First-principles data

| formula | symmetry | functional | net magnetic moment μ [μ_B/atom] |
|---|---|---|---|
| CaLaH4F | R3m | r2SCAN meta-GGA | 0.00 |
| MoCoB | Pnma, orthorhombic | r2SCAN meta-GGA | 0.00 |